DFT results

[ωB97M-V//ωB97X-D3(BJ)] gaseous WCp2, name: bis(cyclopentadienyl)tungsten: ground-state 2S + 1 value = 3
[transition-state theory on ωB97M-V//PBE0-D3(BJ) with Lindemann falloff] gas-phase reaction SiHF3 → SiF2 + HF (remark: this method missed its lab check on main-group rates): log10(k/s⁻¹) at 300 °C and 100 Pa N2 = -18.3
[DFT-r2SCAN] bixbyite In2O3 (Ia-3), Mo on In's site, on the In site with 6 O neighbours at a mean 2.19 Å, net spin 0 μB at charge +3 and 1 μB at charge +2 (remark: this method missed its lab check): triple donor level (3+/2+) above E_v = 1.06 eV, triple donor level (3+/2+) below E_c = 0.61 eV
[G0W0 from r²SCAN + r²SCAN relaxation energies] B-Nb2O5 (C2/c), interstitial Cu (remark: a lower state may be missing; less sure for a partly filled d or f shell; the host's gap is unsure; not converged with the cell's size; not checked against measurements): double donor level (2+/+) above E_v = 2.70 eV
[r²SCAN-D4//PBE0-D3(BJ)] gas-phase reaction Y(iPr)Cl2 → YCl2 + iPr (remark: not checked against measurements): bond dissociation enthalpy at 298 K = 238.8 kJ mol⁻¹
[transition-state theory with Eckart tunneling on ωB97M-V//ωB97X-D3(BJ)] gas-phase reaction Hf(CH3O)3Cp + Si(NH2)4 → Hf(CH3O)3(NH2) + Si(NH2)3(cyclo[CHCHCHCHCH]), second reactant: a molecular model of an amino group; surface modeled: silicon nitride (remark: not checked against measurements; another of the model's groups binds in the highest saddle, which may lie too low): common logarithm of the high-pressure limiting rate coefficient in cm³ molecule⁻¹ s⁻¹ at 100 °C = -29.5, common logarithm of the high-pressure limiting rate coefficient in cm³ molecule⁻¹ s⁻¹ at 200 °C = -26.9, common logarithm of the high-pressure limiting rate coefficient in cm³ molecule⁻¹ s⁻¹ at 300 °C = -25.1, common logarithm of the high-pressure limiting rate coefficient in cm³ molecule⁻¹ s⁻¹ at 400 °C = -23.9
[RPBE//rev-vdW-DF2] SiH4 adsorbed on the Mo(110) surface (remark: the same calculation in rev-vdW-DF2 missed its lab check on binding energies; some starts fell apart, so it may be short-lived): Gibbs free energy change on adsorption (harmonic) at 200 °C and 10 Pa = -0.73 eV, Gibbs free energy change on adsorption (harmonic) at 300 °C and 10 Pa = -0.49 eV, Gibbs free energy change on adsorption (harmonic) at 400 °C and 10 Pa = -0.26 eV
[ωB97M-V without VV10//ωB97X-D3(BJ)] gaseous Ru(C2H4), name: (ethylene)ruthenium: electric dipole moment = 2.01 D
[DFT-r2SCAN] amorphous InGaZnO4, In atom (with a share of the trapped electrons; neighbours O at 2.16, 2.16, 2.21 and 2.28 Å; nearest metal In at 3.07 Å; 2.03 Å from the defect) at an O vacancy (charge 0; the missing O was bonded to 3 In and 1 Ga; nearest metals In at 1.8 Å, In at 2.0 Å, In at 2.2 Å, Ga at 2.4 Å and Ga at 3.3 Å) (remark: such values missed their lab check, which had only other elements; a learned potential made the glass; the sign means little, as η is near 1): C_Q (e²qQ/h) of ¹¹⁵In = 213 MHz, asymmetry parameter of the nuclear quadrupole interaction = 0.86
[HSE06 on r²SCAN geometries] GaSb (F-43m), Te on Sb's site at the intrinsic stacking fault on (111), charge +1 (remark: not checked against measurements): dopant segregation energy at the site closest to the fault plane, taken from the side of the polar fault with the lower dopant energy, negative values meaning segregation is favored = -0.019 eV
[DFT-r2SCAN] a-In–Ga–Zn–O with cation ratio In:Ga:Zn = 1:1:2, O atom (bonded to 2 Ga and 1 Zn; 2.28 Å from the defect) at interstitial H (charge -1; as a hydroxyl; nearest metals Zn at 2.5 Å, In at 2.6 Å, Zn at 2.6 Å, Zn at 2.9 Å and Zn at 3.0 Å) (remark: not checked against measurements; a learned potential made the glass; it may ionize in a larger cell; metals trap two of the electrons, and in HSE06 such forms are almost never as stable as charge +1; includes a lasting rearrangement of the glass; without the cell's charged background, about 0.2 eV higher per unit of positive charge; with the core hole its sign may differ): initial-state contribution to the O 1s binding energy shift from the average over O atoms in the defect-free film = 0.25 eV, O 1s BE shift (initial state only, same atom, defective minus pristine) = 0.12 eV
[DD-PBE0] N_O in amorphous In-Ga-Zn-O (In:Ga:Zn = 1:4:1), O site, first coordination shell in the undefected structure: 2 Ga (1.81, 1.87 Å) + 1 Zn (1.94 Å) (remark: a learned potential made the glass; not checked against measurements, and a related check on crystals missed; a single hole may be bound too weakly; one site in one model): donor level (+/0) below E_c = 1.72 eV, acceptor level (0/−) below E_c = 1.53 eV, donor level (+/0) above E_v = 2.44 eV, acceptor level (0/−) above E_v = 2.63 eV